* TaSi2 [I4/mmm], (001) surface, 8.2 Å film: r2SCAN meta-GGA work function 4.17 eV [lab value: TaSi2 (P6222): work function 4.71 eV (298 K)]